DFT results

Formula; System; Theory; Remark; Result
6-atom Cu cluster adsorbed on Si(111) whose top Si atoms each carry one CH3; most stable structure located, not reacted with the substrate; HSE06+D3(BJ)//r2SCAN+rVV10; "the same calculation in r2SCAN+rVV10 missed its lab check; an atom lies within the surface; includes the cost of raising sunken adatoms to the surface"; binding energy per atom relative to isolated adatoms (positive = bound) 0.01 eV
OH-terminated amorphous Al2O3 (7.2 OH nm⁻²); reaction O-H* + Si(nPr)Cl3 → O-Si(nPr)Cl2* + HCl (Si(nPr)Cl3 = trichloro(propyl)silane), surface cell area 1.11 nm²; r2SCAN+rVV10; "this method missed its lab check on barriers; includes a surface proton's move; one patch of a glass that a learned potential made; other bonds change too; the slab has a lower form"; energy barrier with respect to the adsorbed state 0.18 eV
amorphous oxide of Ga and Zn in the atomic ratio 1:2; "O atom (bonded to 1 Ga and 3 Zn; 2.58 Å from the defect) at an O vacancy holding one H (charge -1; as H on metal; the missing O was bonded to 4 Zn; nearest metals Zn at 1.6 Å, Zn at 1.8 Å, Zn at 1.9 Å, Zn at 2.1 Å and Zn at 2.9 Å)"; r²SCAN; "such values missed their lab check; a learned potential made the glass; it may ionize in a larger cell; metals trap two of the electrons, and in HSE06 such forms are almost never as stable as charge +1"; "oxygen-17 quadrupolar coupling C_Q -3.30 MHz; electric-field-gradient (EFG) asymmetry η 0.56"
(111) face of bare copper; ordered monolayer of the phosphonic acid C11H26NO3P (R-PO(OH)2 → RPO3H* + ½ H2, R = 11-aminoundecyl), 3.64 molecules/nm², 1 per cell; optB88-vdW on rev-vdW-DF2 geometries; not checked against measurements; reaction energy per molecule relative to the uncoated surface and gas-phase molecules (negative = favorable) -2.75 eV